According to Meep, on r2SCAN, tetragonal BaOsIrB2 (space group I-4m2, tetragonal) (gap: HSE06, wavelength: 248, period: 100, width: 30, height: 200) has a transmittance of the wire-grid polariser at a wavelength of 248 nm of 31 %.